DFT results

LDA predicts that hexagonal molybdenum phosphide (MoP) (P-6m2) (-2.4% biaxial strain in the (0001) plane, other dimensions held) has a lowest optical phonon at the zone centre (negative if imaginary) of 444.5 cm⁻¹. Stillinger-Weber (force field) predicts that Cd3Hg4S4Se3 (R3m) has a lowest optical phonon at the zone centre (negative if imaginary) of 24.62 cm⁻¹. SevenNet-l3i5 (machine-learned potential) predicts that cubic zirconium silicate (ZrSiO4) (F-43m) (on the lattice of GeSiO4) has a lowest optical phonon at the zone centre (negative if imaginary) of -317.3 cm⁻¹. PET-OMat-S (machine-learned potential) gives monoclinic AlGaNP (Pm) a lowest optical phonon at the zone centre (negative if imaginary) of 56.74 cm⁻¹. r2SCAN+D3(BJ)-ATM gives δ-gallium selenide (P6_3mc) (+2.4% biaxial strain in the (0001) plane) a lowest optical phonon at the zone centre (negative if imaginary) of 12.11 cm⁻¹. PET-OMat-S+D3(BJ) (machine-learned potential) predicts that a nanosheet of InSbSe3 has a lowest optical phonon at the zone centre (negative if imaginary) of 33.04 cm⁻¹. MACE-MPA-0+D3(BJ) (machine-learned potential) predicts that chalcopyrite copper indium diselenide (I-42d) (-1% uniaxial strain along [001]) has a lowest optical phonon at the zone centre (negative if imaginary) of 52.00 cm⁻¹. PET-OMat-S (machine-learned potential) gives Ta3Te4 (C2/m) a lowest optical phonon at the zone centre (negative if imaginary) of 63.60 cm⁻¹. optB88-vdW predicts that trigonal hafnium ditelluride (HfTe2) (P-3m1) (-1.5% uniaxial strain along [1-100]) has a lowest optical phonon at the zone centre (negative if imaginary) of 77.55 cm⁻¹. r2SCAN+rVV10 gives SnGeO2 (P4/nmm) (+1.5% biaxial strain in the (001) plane) a lowest optical phonon at the zone centre (negative if imaginary) of -75.69 cm⁻¹. PET-OMat-S (machine-learned potential) predicts that orthorhombic LiFeZr2O6 (Amm2) (remark: not the ground state) has a lowest optical phonon at the zone centre (negative if imaginary) of -205.0 cm⁻¹. PBE predicts that tetragonal CdHgSe2 (P-4m2) (-3% biaxial strain in the (001) plane) has a lowest optical phonon at the zone centre (negative if imaginary) of 22.35 cm⁻¹. MACE-MPA-0 (machine-learned potential) gives tetragonal KLaSn2O6 (P4/mmm) a lowest optical phonon at the zone centre (negative if imaginary) of 48.58 cm⁻¹. rigid-ion Morse (force field) gives rutile tin dioxide (P4_2/mnm) (+1.5% biaxial strain in the (001) plane) a lowest optical phonon at the zone centre (negative if imaginary) of 168.6 cm⁻¹. PBEsol+D3(BJ)-ATM gives tetragonal zinc selenide (ZnSe) (P4/nmm) a lowest optical phonon at the zone centre (negative if imaginary) of 79.97 cm⁻¹. PET-OMAD-S (machine-learned potential) gives HfTa2CN2 (P3m1) a lowest optical phonon at the zone centre (negative if imaginary) of 93.04 cm⁻¹. PBEsol predicts that monoclinic ScGaAl2N4 (P2/m) has a lowest optical phonon at the zone centre (negative if imaginary) of 152.2 cm⁻¹ and a mean electronic relative permittivity of 7.403. GFN1-xTB (tight binding) gives tetragonal Si2GeSn (P-4m2) (-1% biaxial strain in the (110) plane) a lowest optical phonon at the zone centre (negative if imaginary) of 31.61 cm⁻¹. CHGNet 0.3.0 (machine-learned potential) predicts that cubic PbTiO3 (Pm-3m) (at 5 GPa) has a lowest optical phonon at the zone centre (negative if imaginary) of -195.3 cm⁻¹. r²SCAN predicts that cubic mercuric sulfate (HgSO4) (F-43m) has a lowest optical phonon at the zone centre (negative if imaginary) of -140.8 cm⁻¹. PBE predicts that cubic SiGe7 (P-43m) has a lowest optical phonon at the zone centre (negative if imaginary) of 75.07 cm⁻¹. PBE+D3(BJ) gives WMoSe4 (P-6m2) (+2.25% biaxial strain in the (0001) plane, other dimensions held) a lowest optical phonon at the zone centre (negative if imaginary) of 25.46 cm⁻¹. PBEsol gives tetragonal Sn2PbSi (P-4m2) (on the lattice of Sn2GeSi) a lowest optical phonon at the zone centre (negative if imaginary) of -37.13 cm⁻¹. PET-MAD-S 1.6+D3(BJ) (machine-learned potential) predicts that trigonal W2MoS6 (P3m1) has a lowest optical phonon at the zone centre (negative if imaginary) of 20.74 cm⁻¹. PET-OMat-S (machine-learned potential) predicts that monoclinic HfTi7Si7Ge (Pm) has a lowest optical phonon at the zone centre (negative if imaginary) of 102.8 cm⁻¹. PET-OMat-S+D3(BJ) (machine-learned potential) predicts that Na5LiS6 (Amm2) (at 0.5 GPa) has a lowest optical phonon at the zone centre (negative if imaginary) of -37.10 cm⁻¹. PBEsol predicts that Gd2O3 (P-3m1) (on the lattice of Y2O3) has a lowest optical phonon at the zone centre (negative if imaginary) of 109.5 cm⁻¹. PBE+D3 predicts that Cd2SeTe (P3m1) (+1.5% biaxial strain in the (0001) plane) has a lowest optical phonon at the zone centre (negative if imaginary) of 27.26 cm⁻¹. MACE-MPA-0 (machine-learned potential) gives monoclinic CuIn2Sn2 (C2/c) a lowest optical phonon at the zone centre (negative if imaginary) of 29.64 cm⁻¹. PET-OMAD-S (machine-learned potential) gives orthorhombic Zr2SiGe (Immm) a lowest optical phonon at the zone centre (negative if imaginary) of 96.83 cm⁻¹. CHGNet 0.3.0 (machine-learned potential) gives orthorhombic hafnium silicate (HfSiO4) (Cmmm) a lowest optical phonon at the zone centre (negative if imaginary) of 157.9 cm⁻¹. PBE gives hexagonal silicon carbide (SiC) (P6_3/mmc) (+2% uniaxial strain along [11-20], other dimensions held) a lowest optical phonon at the zone centre (negative if imaginary) of 109.5 cm⁻¹.